First-principles data

## double perovskite MoCoBa2O6, face: (1 1 0)
r²SCAN+U results
ΔG(*OH): -0.30 eV